DFT results

LiC (Fm-3m) by PET-OMat-S (machine-learned potential) => ΔE relative to Immm 1942 meV atom⁻¹
zinc-blende InBi by LDA (remark: doubtful: it includes the strain energy of another functional's geometry) => ΔE relative to Immm 32.46 meV atom⁻¹
Ag8S (F-43m) by MACE-MPA-0 (machine-learned potential) => ΔE relative to Immm 87.37 meV atom⁻¹
NiIn3 (Pm-3m) by PBE (remark: doubtful: it includes the strain energy of another functional's geometry) => ΔE relative to Immm 252.3 meV atom⁻¹